Simulation summary

LiAl(CN2)2 in P2/m
functional: r2SCAN+rVV10
net spin moment: 0.0 μB per atom

SrNi2P2 in I4/mmm
functional: PBEsol
net spin moment: 0.0 μB per atom

La2NiPd5 in P4/mmm
functional: r²SCAN
net spin moment: 0.0 μB per atom

Rh3InSnTe2 in R-3m
functional: r²SCAN
net spin moment: 0.0 μB per atom

HfZr2Sb3 in Cmcm
functional: r²SCAN
remark: the magnetic order is undecided
net spin moment: 0.0 μB per atom

KCu4S3 in Cmcm
functional: PBE
net spin moment: 0.0 μB per atom

Sr3CaAg2O6 in Cm
functional: r2SCAN+rVV10
remark: the magnetic order is undecided
net spin moment: 0.0 μB per atom

Ba2CuO2F in R-3m
functional: r²SCAN
net spin moment: 0.0 μB per atom

Sc(NH2)3 in P-1
functional: r2SCAN+D3
net spin moment: 0.0 μB per atom

KCa2YO4 in Cmmm
functional: r2SCAN+rVV10
net spin moment: 0.0 μB per atom

BaPdAl in Pbcm
functional: r²SCAN
net spin moment: 0.0 μB per atom

KSbS2 in C2/c
functional: PBE
net spin moment: 0.0 μB per atom

RbSrVO4 in Cmcm
functional: r²SCAN
net spin moment: 0.0 μB per atom

bismuth chloride (BiCl3) in R-3c
functional: r²SCAN
net spin moment: 0.0 μB per atom

Rb2HfO3 in Cmcm
functional: r²SCAN
net spin moment: 0.0 μB per atom

CsHBr4 in C2/m
functional: r²SCAN
net spin moment: 0.0 μB per atom